When Ag3Sn (Cu3Ti type (oP8), Pmmn) is measured, the resistivity is 12.5 μΩ cm. When Ag3Sn (P63/mmc) is calculated with DFT-r2SCAN, the ρ(300 K) is 10.6 μΩ-cm. When Zr6CuGa (Pm-3) is calculated with DFT-r2SCAN, the ρ(300 K) is 64.9 μΩ-cm.